First-principles data

When a (11-20)-oriented surface of La<sub>2</sub>SbSe in R-3m (4.4 Å thin film) is calculated with TM, the work function is 2.9 eV.
We ran HISS on WAlO<sub>4</sub> in P2<sub>1</sub>/c and found that its calculated band gap is 0.0 eV.